Computed values

| Compound | Space group | Functional | Result |
|---|---|---|---|
| protactinium pentafluoride (PaF₅) | I422 | r2SCAN+rVV10 | formation enthalpy -3.91 eV atom⁻¹ |
| ScTlCs₂Br₆ | Fm3̄m | HSE06 | calculated smallest direct band-gap energy Eg,dir 3.93 eV |